DFT results

A surface Rh atom (bonded to 9 Rh, and to P and Cl of the adsorbate; 0.2 Å above the adsorbate-free surface's top heavy atom) beside reacted PCl3 (split into P (on Rh) and 3 × Cl (on Rh)) on clean Rh(111) surface (surface concentration Γ = 1.01 nm⁻²) was studied in r²SCAN ΔSCF on r²SCAN+rVV10 geometries (remark: its lab check passed, but had no case like this; other products may be lower), where its core-level Rh 3d5/2 binding energy (from the Fermi level, calibrated to one measured line) equals 306.98 eV, its core-level Rh 3d5/2 binding-energy shift (relative to the substrate's own line) equals -0.24 eV, its initial-state part of the Rh 3d5/2 shift (relative to the substrate's own line) equals -0.36 eV and its final-state (screening) part of the Rh 3d5/2 shift (relative to the substrate's own line) equals 0.12 eV.